r2SCAN+rVV10 run on CsGdMgSe3 in Cmcm finished: mean Bader basin volume V_Bader of Cs = 38.8 Å3, mean Bader basin volume V_Bader of Gd = 17.6 Å3, mean Bader basin volume V_Bader of Mg = 6.4 Å3, mean Bader basin volume V_Bader of Se = 41.8 Å3